With the RPA on a second structure type (on r²SCAN's orbitals), we obtain for half-Heusler BiPdSc a relative energy ΔE of the ZrBeSi structure type (RPA) of 259 meV/atom and an unsigned energy difference vs. the ZrBeSi-type structure (RPA) of 259 meV/atom.
Calculations on BiIrZr in F-43m with the RPA on a second structure type (on r²SCAN's orbitals) yield a relative energy ΔE of the ZrBeSi structure type (RPA) of 415 meV/atom.
Calculations on AuScGe in F-43m (type: ZrBeSi) with the RPA on a second structure type (on r²SCAN's orbitals) yield a relative energy ΔE of the ZrBeSi structure type (RPA) of 85 meV/atom and an unsigned energy difference vs. the ZrBeSi-type structure (RPA) of 85 meV/atom.